Simulation summary

aqueous-phase [Zn(C6H6O7)(H2O)3], octahedral, singlet, ligand bound by 1 alcohol OH and 2 carboxyl O, protonated at carboxyl O and coordinated alcohol O; ligand, in any protonation state: citrate by B3LYP-D4/C-PCM with no outer waters -> smallest bond length r(Zn–O) to a ligand carboxyl group 2.053 Å, maximum Zn–O(carboxyl) bond distance 2.076 Å, bond length from Zn to the ligand's alcohol OH 2.141 Å, shortest Zn–Ow bond distance 2.121 Å, longest Zn–water bond distance 2.155 Å
aqueous-phase [Zn(C4H5NO4)(H2O)3], octahedral, singlet, ligand bound by 1 amine N and 2 carboxyl O; ligand, in any protonation state: L-aspartate by B3LYP-D4/C-PCM with no outer waters -> smallest bond length r(Zn–O) to a ligand carboxyl group 2.079 Å, maximum Zn–O(carboxyl) bond distance 2.114 Å, d(Zn–N_amine) 2.114 Å, shortest Zn–Ow bond distance 2.149 Å, longest Zn–water bond distance 2.177 Å